Calculated properties

Task: estimate the HISS result for a complex of added H and an O dangling bond (two Al nearest neighbors) in the vicinity of the a-Al$_2$O$_3$/single-layer MoS$_2$ interface (1.3 Å from interface 1 on the amorphous Al$_2$O$_3$ side) (remark: one site in one model; the defect moves or rebonds away from this site; a lower structure may be missing; not checked against measurements).
Answer: binding energy of H relative to the free atom (positive = bound), Fermi energy at the gap centre of monolayer MoS$_2$ 4.56 eV and binding energy (positive if bound) relative to a free H atom, Fermi level at the CBM of monolayer MoS$_2$ 3.49 eV

Task: estimate the HISS result for V_O + H near the interface of a-HfO$_2$ on a-InGaZnO$_4$ (2.0 Å from interface 2 on the amorphous InGaZnO$_4$ side) (remark: one site in one model; a nearby site is lower; a lower state of another sort isn't counted; a lower structure may be missing; the passivant doesn't stay bonded at the defect; its depth differs with its charge; not checked against measurements).
Answer: detachment energy of hydrogen as a free atom, with the charge state staying at +2 1.80 eV and H binding energy with E$_F$ at the conduction band edge of a-InGaZnO$_4$ (free-atom reference, positive = bound) 2.52 eV

Task: estimate the hybrid DFT (HSE06) result for the oxygen vacancy with an added hydrogen atom near the interface of orthorhombic Hf$_{0.5}$Zr$_{0.5}$O$_2$(100) deposited on amorphous SiO$_2$ (in orthorhombic Hf$_{0.5}$Zr$_{0.5}$O$_2$, 5.9 Å from interface 1) (remark: one site in one model; the passivant doesn't stay bonded at the defect; a nearby site is lower; a lower state of another sort isn't counted; its depth differs with its charge; not checked against measurements).
Answer: binding energy (positive if bound) relative to a free H atom (Fermi level at the VBM of orthorhombic Hf0.5Zr0.5O2) 4.86 eV

Task: estimate the hybrid DFT (HSE06) result for a near-interface V_O–H defect in the m-HfO$_2$(001)/a-SiO$_2$ stack (interface 1, 2.5 Å deep in the monoclinic HfO$_2$) (remark: one site in one model; a nearby site is lower; a lower state of another sort isn't counted; not checked against measurements).
Answer: detachment energy of hydrogen as a free atom, with the charge state staying at +1 3.61 eV and binding energy (positive if bound) relative to a free H atom (Fermi level at mid-gap of monoclinic HfO2) 2.85 eV

Q: What does hybrid DFT (HSE06) give for an O vacancy with added H near the interface of SiO$_2$ on relaxed Si$_{0.5}$Ge$_{0.5}$(001) (0.0 Å from interface 1 on the amorphous SiO$_2$ side) (remark: one site in one model; not checked against measurements)?
A: The detachment energy of hydrogen as a free atom, with the charge state staying at 0 is 1.01 eV, the detachment energy of hydrogen as a free atom, with the charge state staying at -1 is 4.22 eV, the binding energy relative to an isolated H atom (positive if bound) with the Fermi level at the valence band maximum of Si$_{0.5}$Ge$_{0.5}$ is 1.60 eV, the H binding energy E$_b$ (free-atom reference, positive if bound, E$_F$ at Si$_{0.5}$Ge$_{0.5}$ midgap) is 1.31 eV and the H binding energy E$_b$ (free-atom reference, positive if bound, E$_F$ at the Si$_{0.5}$Ge$_{0.5}$ CBM) is 1.77 eV.

Q: What does hybrid DFT (HSE06) give for an interfacial N dangling bond backed by three Ga, with H added, in Si$_3$N$_4$/GaN(1$\bar{1}$00) (depth in GaN = 1.1 Å, relative to interface 2) (remark: one site in one model; a lower structure may be missing; not checked against measurements)?
A: The detachment energy of hydrogen as a free atom, with the charge state staying at 0 is 4.70 eV, the binding energy relative to an isolated H atom (positive if bound) with the Fermi level at the valence band maximum of GaN is 4.70 eV, the H binding energy E$_b$ (free-atom reference, positive if bound, E$_F$ at GaN midgap) is 4.65 eV and the H binding energy E$_b$ (free-atom reference, positive if bound, E$_F$ at the GaN CBM) is 3.05 eV.

Q: What does HISS give for N on Si's site with added H near the interface of nitrided SiO2 on 4H-SiC(11-20) (2.3 Å into the 4H-SiC from interface 1) (remark: one site in one model; includes a wider rearrangement of the stack; the passivant doesn't stay bonded at the defect; not checked against measurements)?
A: The detachment energy of hydrogen as a free atom, with the charge state staying at 0 is 3.32 eV, the energy gain on capture of a neutral H atom from vacuum (Fermi level at the centre of the 4H-SiC gap, positive if exothermic) is 3.17 eV and the H removal energy referenced to the free atom at E$_F$ = E$_v$ + E$_g$ of 4H-SiC (positive if bound) is 3.32 eV.

Q: What does DFT (r2SCAN) give for an O vacancy with added H near the HfO$_2$/Si(001) interface (6.5 Å from the upper (001) face of Si, interface 1, into amorphous HfO$_2$) (remark: one site in one model; a lower structure may be missing; the passivant doesn't stay bonded at the defect; its depth differs with its charge; not checked against measurements)?
A: The detachment energy of hydrogen as a free atom, with the charge state staying at +2 is 1.89 eV.

Q: What does HISS give for a V_As–H complex near the interface of Al$_2$O$_3$ with Ga-terminated GaAs(001) (depth 1.7 Å in GaAs from interface 1, upper cation-terminated GaAs(001)/Al$_2$O$_3$ interface) (remark: one site in one model; includes a wider rearrangement of the stack; the passivant doesn't stay bonded at the defect; its depth differs with its charge; not checked against measurements)?
A: The detachment energy of hydrogen as a free atom, with the charge state staying at +3 is 1.44 eV, the detachment energy of hydrogen as a free atom, with the charge state staying at +2 is 3.28 eV, the detachment energy of hydrogen as a free atom, with the charge state staying at +1 is 2.34 eV, the detachment energy of hydrogen as a free atom, with the charge state staying at 0 is 3.13 eV, the binding energy relative to an isolated H atom (positive if bound) with the Fermi level at the valence band maximum of GaAs is 2.77 eV and the H binding energy E$_b$ (free-atom reference, positive if bound, E$_F$ at GaAs midgap) is 2.80 eV.

Task: estimate the HISS result for an O vacancy with added H near the interface of HfO$_2$/SiO$_2$ on Si(001) (model 2) (0.8 Å from the upper (001) face of Si, interface 1, into amorphous SiO$_2$) (remark: one site in one model; the passivant doesn't stay bonded at the defect; its depth differs with its charge; not checked against measurements).
Answer: E$_{bind}$ (isolated H atom reference, E$_F$ = E$_{CBM}$(Si), > 0 if bound) 1.70 eV

Task: estimate the HISS result for As on Si's site with added H near the interface of SiO2 on Si0.75Ge0.25(001) strained to Si (depth in Si$_{0.75}$Ge$_{0.25}$ = 3.5 Å, relative to interface 1) (remark: one site in one model; not checked against measurements).
Answer: detachment energy of hydrogen as a free atom, with the charge state staying at +1 0.70 eV and binding energy relative to an isolated H atom (positive if bound) with the Fermi level at the valence band maximum of Si$_{0.75}$Ge$_{0.25}$ 0.70 eV

Task: estimate the HISS result for C_O-H complex near the a-HfO$_2$/a-In$_3$GaZn$_2$O$_8$ interface (6.4 Å from interface 2 on the amorphous In$_3$GaZn$_2$O$_8$ side) (remark: one site in one model; includes a wider rearrangement of the stack; not checked against measurements).
Answer: detachment energy of hydrogen as a free atom, with the charge state staying at +4 0.77 eV

Q: What does hybrid DFT (HSE06) give for N on Si's site with added H near the interface of SiO2 on Si(001) (model 2) (0.8 Å into the amorphous SiO2 from interface 1) (remark: one site in one model; includes a wider rearrangement of the stack; not checked against measurements)?
A: The detachment energy of hydrogen as a free atom, with the charge state staying at -1 is 1.22 eV.

Q: What does HISS give for Al on Ga's site with added H near the interface of amorphous SiO2 on β-Ga2O3(-201) (2.5 Å into the β-Ga2O3 from interface 1) (remark: one site in one model; not checked against measurements)?
A: The detachment energy of hydrogen as a free atom, with the charge state staying at +1 is 4.93 eV, the binding energy (positive if bound) relative to a free H atom (Fermi level at mid-gap of β-Ga2O3) is 3.60 eV and the binding energy (positive if bound) relative to a free H atom (Fermi level at the CBM of β-Ga2O3) is 0.92 eV.

Q: What does hybrid DFT (HSE06) give for an O dangling bond (backed by one Ge) with added H near the interface of GeO2 on Ge(110) (1.6 Å from interface 1 on the amorphous GeO$_2$ side) (remark: one site in one model; a nearby site is lower; a lower state of another sort isn't counted; a lower structure may be missing; not checked against measurements)?
A: The E$_{bind}$ (isolated H atom reference, E$_F$ = E$_{CBM}$(Ge), > 0 if bound) is 3.65 eV.

Task: estimate the DFT (r2SCAN) result for C on N's site with added H near the interface of Al2O3 on GaN(0001) (6.1 Å into the GaN from interface 2, the N face, (000-1), of GaN against Al2O3) (remark: one site in one model; not checked against measurements).
Answer: detachment energy of hydrogen as a free atom, with the charge state staying at 0 3.20 eV, binding energy relative to an isolated H atom (positive if bound) with the Fermi level at the valence band maximum of GaN 3.20 eV, H binding energy E$_b$ (free-atom reference, positive if bound, E$_F$ at GaN midgap) 2.44 eV and H binding energy E$_b$ (free-atom reference, positive if bound, E$_F$ at the GaN CBM) 1.26 eV

Task: estimate the DFT (r2SCAN) result for O on N's site with added H near the interface of Si3N4 on the polar faces of Al0.25Ga0.75N (4.1 Å into Al$_{0.25}$Ga$_{0.75}$N from its metal-face (0001) plane, which forms interface 1 with Si$_3$N$_4$) (remark: one site in one model; the passivant doesn't stay bonded at the defect; not checked against measurements).
Answer: H binding energy E$_b$ (free-atom reference, positive if bound, E$_F$ at the Al$_{0.25}$Ga$_{0.75}$N CBM) 1.99 eV

Task: estimate the DFT (r2SCAN) result for C_O-H complex near the a-Al$_2$O$_3$/a-InGaZnO$_4$ interface (6.9 Å from interface 1 on the amorphous InGaZnO$_4$ side) (remark: one site in one model; includes a wider rearrangement of the stack; an unsure charge correction; the passivant doesn't stay bonded at the defect; its depth differs with its charge; not checked against measurements).
Answer: energy required to remove the H atom to a free atom, with the Fermi level at the VBM of amorphous InGaZnO$_4$ 4.73 eV, H binding energy with E$_F$ at midgap of a-InGaZnO$_4$ (free-atom reference, positive = bound) 3.97 eV and H binding energy with E$_F$ at the conduction band edge of a-InGaZnO$_4$ (free-atom reference, positive = bound) 3.22 eV

Q: What does hybrid DFT (HSE06) give for an O vacancy with added H near the interface of amorphous SiO2 on amorphous InGaZnO4 (3.1 Å into the amorphous InGaZnO4 from interface 2) (remark: one site in one model; a lower structure may be missing; the passivant doesn't stay bonded at the defect; its depth differs with its charge; not checked against measurements)?
A: The detachment energy of hydrogen as a free atom, with the charge state staying at +2 is 2.57 eV.

Task: estimate the HISS result for an O vacancy with added H near the interface of amorphous La2O3 on amorphous SiO2 (6.0 Å into the amorphous SiO2 from interface 1) (remark: one site in one model; not checked against measurements).
Answer: detachment energy of hydrogen as a free atom, with the charge state staying at 0 1.57 eV

Q: What does HISS give for an O vacancy with added H near the interface of amorphous La2O3 on amorphous HfO2 (0.5 Å into the amorphous HfO2 from interface 1) (remark: one site in one model; a lower structure may be missing; the passivant doesn't stay bonded at the defect; includes a wider rearrangement of the stack; not checked against measurements)?
A: The detachment energy of hydrogen as a free atom, with the charge state staying at +2 is 1.63 eV, the energy required to remove the H atom to a free atom, with the Fermi level at the VBM of amorphous La$_2$O$_3$ is 5.93 eV and the H binding energy with E$_F$ at midgap of a-La$_2$O$_3$ (free-atom reference, positive = bound) is 3.25 eV.

Q: What does HISS give for a C dangling bond (backed by three C) with added H near the interface of SiO2 on diamond(111) (0.9 Å into the diamond from interface 2) (remark: one site in one model; a lower structure may be missing; not checked against measurements)?
A: The detachment energy of hydrogen as a free atom, with the charge state staying at 0 is 4.55 eV, the binding energy (positive if bound) relative to a free H atom (Fermi level at the VBM of diamond) is 4.46 eV, the binding energy (positive if bound) relative to a free H atom (Fermi level at mid-gap of diamond) is 4.55 eV and the binding energy (positive if bound) relative to a free H atom (Fermi level at the CBM of diamond) is 2.26 eV.

Task: estimate the hybrid DFT (HSE06) result for a Si vacancy with added H near the interface of Si4O5N2 on Si(001) (1.0 Å into the Si from interface 1) (remark: one site in one model; a nearby site is lower; a lower state of another sort isn't counted; the defect moves or rebonds away from this site; not checked against measurements).
Answer: detachment energy of hydrogen as a free atom, with the charge state staying at -1 3.55 eV

Q: What does r²SCAN+rVV10 give for an O vacancy with added H near the interface of amorphous Al2O3 on SnO(001) (2.7 Å into the SnO from interface 1) (remark: one site in one model; not checked against measurements)?
A: The detachment energy of hydrogen as a free atom, with the charge state staying at 0 is 2.11 eV.